First-principles data

vdW-DF predicts that W2MoN3 (#187) has a density of states within about 0.4 eV of the Fermi level of 0.533 states/eV per atom.
PBEsol+SOC gives Pt6Ni5Al (#12) a density of states within about 0.4 eV of the Fermi level of 1.382 states/eV per atom, a largest spin moment on one atom of 0.542 μB and a largest orbital moment on one atom, in size of 0.060 μB.
PBEsol gives Au substituting for Fe (site 1 of 2) in TaFe2Pt (I-4m2) (1 in 18) a density of states within about 0.4 eV of the Fermi level of 0.845 states/eV per atom, a spin polarisation near the Fermi level of -48.55 %, a net spin moment of the cell of 30.42 μB and a largest spin moment on one atom of 2.124 μB.
HSE06 predicts that the point defect F_N (site 2 of 2) in Zr4AuN3 (#194) (1/18 substitution) has a density of states within about 0.4 eV of the Fermi level of 0.313 states/eV per atom.